| compound | space group | case | functional | result |
|---|---|---|---|---|
| ZnIn4As4Te | I-4 | - | r2SCAN | K_0 54 GPa |
| NiAl6TiO12 | P-1 | - | r2SCAN | mass density 4.30 g/cm³; formation energy ΔE_cp relative to the most competing phases 37 meV/atom; energy of cohesion 6.31 eV per atom |
| LaTi3TaN5 | Pmmn | (001) surface | r2SCAN | WF 1.73 eV |
| CoFe4P4 | Cm, #8 | - | r2SCAN | rigidity modulus 75 GPa; E-modulus 188 GPa |
| Ti19C16O4 (0001) surface | P-3m1, #164 | - | r2SCAN | WF 5.98 eV |
| Ba2BS6 | P21/c | - | HSE06 | calculated energy gap 3.24 eV |
| Al2SiC | R-3m, #166 | - | r2SCAN | net magnetization 0.00 μB/atom |
| Al18Ga3Nb5 | Cmmm, #65 | - | r2SCAN | volume per atom 15.8 Å³/atom |